First-principles data

Crystal, Symmetry, System, Functional, Remark, Highest optical phonon frequency at Γ [1/cm]
Sc₂AsTe, P6₃/mmc, (0001) in-plane biaxial strain of -2%, PET-OMat-S (machine-learned potential), without LO-TO splitting, 253
Mg2Zn3S4Se, R3m, -, HSE06 hybrid DFT, without LO-TO splitting, 398
SrMoF₆, I4/m, uniaxial strain ∥ [110]: -2%, r2SCAN meta-GGA, "doubtful: the cells may differ in a second way, such as a distortion that only some of them made, so their differences needn't come from the stated change; without LO-TO splitting", 641
SrIrZn₂, R3m, (0001) in-plane biaxial strain of -1.5%, SevenNet-l3i5 (machine-learned potential), without LO-TO splitting, 233
LaSnN, P4/nmm, -, HISS+SOC, without LO-TO splitting, 518
nickel germanide (NiGe), Pmmn, -, HSE06 hybrid DFT, without LO-TO splitting, 251
HfCoP, P6̄m2, -, HSE06 hybrid DFT, without LO-TO splitting, 423
gadolinium nickelate (GdNiO₃), R3̄c, -, PET-OMat-S (machine-learned potential), without LO-TO splitting, 586